Compound & Symmetry & System & Theory & Electronic DOS in a window of about ±0.2 eV centered on the Fermi energy [states/eV per atom] & Energy difference ΔE with respect to the unstrained lattice [meV per atom] & Stress along the uniaxial loading direction (positive for tension) [GPa] \\
\hline
OsNbO$_{4}$ & No. 65 & uniaxially strained by +2% along [100] & DFT-PBE & 0.482 & 6.375 & 9.121 \\